DFT results

With a mean-field microkinetic model on RPBE//rev-vdW-DF2 (worse than guessing on published processes), we obtain for ruthenium deposition on Ru(0001) by thermal ALD, pulsing 1,1′-diethylruthenocene, CH3CH2I and H2 in turn (doses: 10 Pa for 2 s then 100 Pa for 10 s then 100 Pa for 10 s, with 5 s purges) (remark: this model missed its lab check; the model has no sink for the precursor's carbon, so any that stays limits growth; no growth of Ru, with solid C favoured; that may be false, as this functional puts deposition too far uphill) a net Ru deposition per ALD cycle at 100 °C of 0.00 atoms/nm², a net Ru deposition per ALD cycle at 200 °C of 0.00 atoms/nm², a net Ru deposition per ALD cycle at 300 °C of 0.00 atoms/nm² and a net Ru deposition per ALD cycle at 400 °C of 0.00 atoms/nm².